Computed values

r2SCAN meta-GGA predicts that Ag3AuZn [Cm, No. 8] (Cm order with 56% unlike pairs) has an E_f of -0.1 eV per atom.
r2SCAN meta-GGA gives Pb2CdS3 [Amm2] a hole effective mass m_h* harmonically averaged over directions of 0.265 m_e.